First-principles data

melt-quenched amorphous 67.5ZrO2–32.5Bi2O3 (mol%) by r2SCAN+rVV10 (remark: a learned potential made the glass; this method failed its lab check; its conductivities tend to be low) => AF thermal conductivity at 600 K 0.755 W/m-K
melt-quenched amorphous 26.7Al2O3–47.3SnO2–15.3In2O3–10.7Ga2O3 (mol%) by r2SCAN+rVV10 (remark: a learned potential made the glass; this method failed its lab check; its conductivities tend to be low) => AF thermal conductivity at 100 K 0.394 W/m-K, AF thermal conductivity at 150 K 0.547 W/m-K, AF thermal conductivity at 200 K 0.661 W/m-K, AF thermal conductivity at 250 K 0.743 W/m-K, AF thermal conductivity at 400 K 0.879 W/m-K, AF thermal conductivity at 500 K 0.922 W/m-K
melt-quenched amorphous Si0.72Al0.28O0.989N0.581 by r2SCAN+rVV10 (remark: a learned potential made the glass; this method failed its lab check; its conductivities tend to be low) => AF thermal conductivity at 600 K 1.42 W/m-K
melt-quenched amorphous 60ZrO2–34.7HfO2–5.3Nb2O5 (mol%) by r2SCAN+rVV10 (remark: a learned potential made the glass; this method failed its lab check; its conductivities tend to be low) => AF thermal conductivity at 600 K 1.07 W/m-K
melt-quenched amorphous 52In2O3-48Ga2O3 (mol%) by r2SCAN+rVV10 (remark: a learned potential made the glass; this method failed its lab check; its conductivities tend to be low) => AF thermal conductivity at 100 K 0.445 W/m-K, AF thermal conductivity at 150 K 0.585 W/m-K, AF thermal conductivity at 200 K 0.680 W/m-K, AF thermal conductivity at 250 K 0.745 W/m-K, AF thermal conductivity at 400 K 0.846 W/m-K, AF thermal conductivity at 500 K 0.877 W/m-K
melt-quenched amorphous Si0.41Al0.3La0.29O0.999N0.47 by r2SCAN+rVV10 (remark: a learned potential made the glass; this method failed its lab check; its conductivities tend to be low) => AF thermal conductivity at 100 K 0.370 W/m-K, AF thermal conductivity at 150 K 0.531 W/m-K, AF thermal conductivity at 200 K 0.648 W/m-K, AF thermal conductivity at 250 K 0.734 W/m-K, AF thermal conductivity at 400 K 0.881 W/m-K, AF thermal conductivity at 500 K 0.930 W/m-K
melt-quenched amorphous 61TiO2–39HfO2 (mol%) by r2SCAN+rVV10 (remark: a learned potential made the glass; this method failed its lab check; its conductivities tend to be low) => AF thermal conductivity at 100 K 0.419 W/m-K, AF thermal conductivity at 150 K 0.619 W/m-K, AF thermal conductivity at 200 K 0.772 W/m-K, AF thermal conductivity at 250 K 0.885 W/m-K, AF thermal conductivity at 400 K 1.07 W/m-K, AF thermal conductivity at 500 K 1.13 W/m-K
melt-quenched amorphous 69.2Ta2O5–17.8La2O3–13.1SiO2 (mol%) by r2SCAN+rVV10 (remark: a learned potential made the glass; this method failed its lab check; its conductivities tend to be low) => AF thermal conductivity at 100 K 0.352 W/m-K, AF thermal conductivity at 150 K 0.467 W/m-K, AF thermal conductivity at 200 K 0.550 W/m-K, AF thermal conductivity at 250 K 0.611 W/m-K, AF thermal conductivity at 400 K 0.716 W/m-K, AF thermal conductivity at 500 K 0.750 W/m-K
melt-quenched amorphous 54.3HfO2–30.9ZrO2–6.4Lu2O3–8.5TiO2 (mol%) by r2SCAN+rVV10 (remark: a learned potential made the glass; this method failed its lab check; its conductivities tend to be low) => AF thermal conductivity at 100 K 0.410 W/m-K, AF thermal conductivity at 150 K 0.577 W/m-K, AF thermal conductivity at 200 K 0.705 W/m-K, AF thermal conductivity at 250 K 0.797 W/m-K, AF thermal conductivity at 400 K 0.946 W/m-K, AF thermal conductivity at 500 K 0.992 W/m-K
melt-quenched amorphous 89SiO2–11MgO (mol%) by r2SCAN+rVV10 (remark: a learned potential made the glass; this method failed its lab check; its conductivities tend to be low) => AF thermal conductivity at 100 K 0.480 W/m-K, AF thermal conductivity at 150 K 0.671 W/m-K, AF thermal conductivity at 200 K 0.803 W/m-K, AF thermal conductivity at 250 K 0.899 W/m-K, AF thermal conductivity at 400 K 1.07 W/m-K, AF thermal conductivity at 500 K 1.13 W/m-K
melt-quenched amorphous 61.1SnO2–24.3Al2O3–14.6In2O3 (mol%) by r2SCAN+rVV10 (remark: a learned potential made the glass; this method failed its lab check; its conductivities tend to be low) => AF thermal conductivity at 100 K 0.394 W/m-K, AF thermal conductivity at 150 K 0.543 W/m-K, AF thermal conductivity at 200 K 0.653 W/m-K, AF thermal conductivity at 250 K 0.732 W/m-K, AF thermal conductivity at 400 K 0.863 W/m-K, AF thermal conductivity at 500 K 0.904 W/m-K
melt-quenched amorphous Si89B11 (density 2.244 g/cm³) by r2SCAN+rVV10 (remark: a learned potential made the glass; this method failed its lab check; its conductivities tend to be low) => AF thermal conductivity at 600 K 0.823 W/m-K